DFT results

Formula & Case & Theory & Remark & Result \\
\hline
m-HfO2 & Si-Sr pair (Si_Hf–Sr_Hf), charge -2, C1 symmetry, local vibrational mode: the 2nd highest of 3 & HSE06 at r2SCAN's lattice & its lab check passed, but had no case like this & harmonic vibrational frequency 895 1/cm \\
dissociative electron capture by gaseous OsBr4 to give OsBr3⁻ and atomic bromine & - & PBE0-D3(BJ)//ωB97X-D3(BJ) & not checked against measurements; a ground state's spin is unsure & thermochemical threshold Eth(0 K) -0.36 eV \\
MoO2Cl⁺ formation from gas-phase MoO2HCl (e⁻ + MoO2HCl → MoO2Cl⁺ + H + 2e⁻) & - & ωB97M-V//ωB97X-D3(BJ) & not checked against measurements & thermochemical threshold Eth(0 K) 12.35 eV \\
silicon dangling bond with back bonds to two oxygen atoms and one silicon atom near the interface of SiO2 with Si0.75Ge0.25(110) strained to match the silicon lattice & 1.4 Å into the amorphous SiO2 from interface 1, total charge 0, reaction: Si-H → H in one of that atom's back bonds & RPBE & one path at one site in one model; the bonds that change differ from those named; the same calculation in HSE06 missed its lab check & ΔE = E_final − E_initial 1.59 eV \\
an adlayer of CH3 on Mo/N-terminated β-Mo2N(001) & 1.08 nm² cell & rev-vdW-DF2 & not checked against measurements & adsorption energy per adsorbate averaged over the adlayer, 0.9 per square nanometre, negative if bound -2.27 eV; adsorption energy per adsorbate averaged over the adlayer, 2.8 per square nanometre, negative if bound -2.32 eV; adsorption energy per adsorbate averaged over the adlayer, 4.6 per square nanometre, negative if bound -2.30 eV; adsorption energy per adsorbate averaged over the adlayer, 5.6 per square nanometre, negative if bound -2.30 eV; adsorption energy per adsorbate averaged over the adlayer, 7.4 per square nanometre, negative if bound -2.28 eV; adsorption energy per adsorbate averaged over the adlayer, 8.3 per square nanometre, negative if bound -2.22 eV \\
Hf(NH3)Cl2* dissociation to Hf(NH2)Cl2* + H* on the HfN(100) surface exposing both Hf and N & - & r2SCAN+rVV10//rev-vdW-DF2 & the same calculation in rev-vdW-DF2 missed its lab check; the program warned about an electronic state; the barrier may be too low, as DFT didn't follow the whole path & activation barrier relative to the adsorbed reactant 0.66 eV \\
gas-phase reaction SiCl(NMe2)3 → SiCl(NMe2)2 + NMe2 & - & CCSD(T)//PBE0-D3(BJ) & not checked against measurements & reaction enthalpy for bond cleavage at 298 K 414.1 kJ/mol \\
HF-mediated Sn–O bond scission in the SnO2 model cluster Sn(OH)2F-OSn(OH)3 in water & 3 extra explicit H2O, [etchant] = 1 M, incoming ligand coordinates to the metal first & LC-ωPBE-D3(BJ)/SMD//B3LYP-D4 & this method missed its lab check; no saddle was found, so a constrained structure stands in for it; includes the metal's uptake of water; the metal may hold too few waters; forms with a further bridge, which can be much lower, were left out & ΔG_TS2 relative to the free reactants (Sn-O breaking, T = 25 °C) -54.2 kJ/mol \\